Simulation summary

## Zr5C2N3 in #166
MACE-MPA-0 (machine-learned potential) results
lowest optical phonon frequency at Γ (imaginary shown as negative): 99.29 cm-1

## BaH2GeO4 in #122
SevenNet-l3i5 (machine-learned potential) results
lowest optical phonon frequency at Γ (imaginary shown as negative): -614.4 cm-1

## B2CS in #156
DFT-LDA results
remark: doubtful: it relaxed to a cell whose proportions differ from the given one's by over 8%
lowest optical phonon frequency at Γ (imaginary shown as negative): 265.4 cm-1

## α-tin, biaxially strained by +1.5% in the (001) plane, cell otherwise fixed
GFN1-xTB (tight binding) results
lowest optical phonon frequency at Γ (imaginary shown as negative): 205.8 cm-1

## HgCd3S2Te2 in #156
Stillinger-Weber (force field) results
lowest optical phonon frequency at Γ (imaginary shown as negative): 21.36 cm-1

## PbGeSTe in #59
PET-OMAD-S (machine-learned potential) results
lowest optical phonon frequency at Γ (imaginary shown as negative): -58.66 cm-1

## H4NF-I
DFT (PBE) results
lowest optical phonon frequency at Γ (imaginary shown as negative): 62.69 cm-1
mean high-frequency relative permittivity: 1.782
directionally averaged long-wavelength refractive index: 1.335
extraordinary minus ordinary refractive index: 0.001
observed: refractive index = 1.315 (solid, at 589 nm)

## TaNb2N3 in R32, -3% biaxial strain in the (0001) plane
DFT (PBE) results
lowest optical phonon frequency at Γ (imaginary shown as negative): 249.0 cm-1

## tetrataenite (NiFe)
r2SCAN meta-GGA results
lowest optical phonon frequency at Γ (imaginary shown as negative): 209.7 cm-1

## W3MoS8 in #187, -0.5% axial strain in the [1-100] direction
GFN1-xTB (tight binding) results
lowest optical phonon frequency at Γ (imaginary shown as negative): 15.11 cm-1

## Hg4ZnSeTe4 in I-4
DFT (PBEsol) results
lowest optical phonon frequency at Γ (imaginary shown as negative): 32.37 cm-1

## CsNaO8I2 in R-3m
DFT (PBEsol) results
lowest optical phonon frequency at Γ (imaginary shown as negative): 41.15 cm-1
mean high-frequency relative permittivity: 2.791
directionally averaged long-wavelength refractive index: 1.671
extraordinary minus ordinary refractive index: -0.024

## tetragonal molybdenum digermanide
DFT (PBEsol) results
lowest optical phonon frequency at Γ (imaginary shown as negative): 192.5 cm-1

## Mg3Hg5O8 in Pm
MACE-MPA-0 (machine-learned potential) results
lowest optical phonon frequency at Γ (imaginary shown as negative): 16.80 cm-1

## cubic VFeSb, cell parameters taken from NbFeSb
MACE-MPA-0 (machine-learned potential) results
lowest optical phonon frequency at Γ (imaginary shown as negative): 159.5 cm-1

## BaAl2Te4 in #97
revPBE results
lowest optical phonon frequency at Γ (imaginary shown as negative): 28.96 cm-1

## Na5LiS6 in #38
PET-OMat-S (machine-learned potential) results
lowest optical phonon frequency at Γ (imaginary shown as negative): -73.56 cm-1

## SrPtSb in #187, biaxially strained by +1.5% in the (0001) plane, cell otherwise fixed
DFT (PBEsol) results
lowest optical phonon frequency at Γ (imaginary shown as negative): 75.60 cm-1

## HfNbN2 in P-6m2, +2% uniaxial strain along [11-20], other dimensions held
SevenNet-0 (machine-learned potential) results
lowest optical phonon frequency at Γ (imaginary shown as negative): 106.8 cm-1

## PbGeSiS6 in P2
SevenNet-l3i5 (machine-learned potential) results
lowest optical phonon frequency at Γ (imaginary shown as negative): -60.38 cm-1

## Rb3GaP2 in #15
PET-OMat-S (machine-learned potential) results
lowest optical phonon frequency at Γ (imaginary shown as negative): 16.97 cm-1

## GeSi5N8 in #216
DFT (PBEsol) results
lowest optical phonon frequency at Γ (imaginary shown as negative): 283.0 cm-1
mean high-frequency relative permittivity: 5.490
directionally averaged long-wavelength refractive index: 2.343
extraordinary minus ordinary refractive index: 0.000

## Ga4PAs3 in #38, under biaxial strain of -3% in the (001) plane
GFN1-xTB (tight binding) results
lowest optical phonon frequency at Γ (imaginary shown as negative): 43.05 cm-1

## TiSi in Cmmm, +2.25% biaxial strain in the (001) plane
DFT (PBEsol) results
lowest optical phonon frequency at Γ (imaginary shown as negative): 142.6 cm-1